* cubic copper (Fm-3m, No. 225), freestanding 0.72 nm (100) film, 4 atomic layers, with 7.8 F atoms/nm² adsorbed in an ordered layer on the top face: PBEsol on rescaled r2SCAN geometries (remark: not checked against measurements) adsorption energy per F atom relative to ½ F₂ (negative = bound, no ZPE) -2.98 eV
* NiAl (Pm-3m), free-standing 1.29 nm thick (100) film, 9 atomic layers, both faces Al-terminated, with 6.1 F atoms/nm² adsorbed in an ordered layer on the top face: r²SCAN (remark: not checked against measurements) adsorption energy per F atom relative to ½ F₂ (negative = bound, no ZPE) -4.87 eV